First-principles data

SrMgAg4Zn2 (R-3m, No. 166) / r²SCAN / states at the Fermi level per eV per atom of its element (Sr 4d): 0.78 / states at the Fermi level per eV per atom of its element (Ag 4d): 0.037 / states at the Fermi level per eV per atom of its element (Zn 3d): 0.006
Hg2V3Br8 (C2/m) / HSE06 / calculated band gap: 0.21 eV
YNiAl4 (Pmma, No. 51) / r²SCAN / field gradient Vzz (Y): 5.21 ×10²¹ V/m² / field gradient's asymmetry (Y): 0.13 / field gradient Vzz (Ni): 2.16 ×10²¹ V/m² / field gradient's asymmetry (Ni): 0.03 / quadrupole coupling size (Ni): 8.46 MHz / highest NQR line (Ni): 4.23 MHz
Mg2Cu2Si (C2/c, No. 15) / r²SCAN / reflectance (450 nm): 65 % / reflectance (550 nm): 62 % / reflectance (633 nm): 62 % / reflectance (650 nm): 62 %